compound, system, theory, remark, C_Q(⁷¹Ga) [MHz], quadrupolar asymmetry parameter ηQ
underdense amorphous InGaZnO4 of density 4.75 g/cm³, "Ga atom (bonded to 4 O; 3.68 Å from the defect) at an O vacancy (charge +2; the missing O was bonded to 3 In; nearest metals In at 2.2 Å, In at 2.3 Å, In at 2.6 Å, Ga at 3.3 Å and Zn at 3.7 Å)", r2SCAN, such values missed their lab check; a learned potential made the glass; includes a lasting rearrangement of the glass, 12.7, 0.55